{"formula": "hexagonal BaLiAs", "sg": "#187", "xc": "r2SCAN", "volume [Å³ per atom]": 27.4}
{"formula": "orthorhombic PbSnSSe", "sg": "#26", "xc": "r2SCAN+rVV10", "volume [Å³ per atom]": 26.5}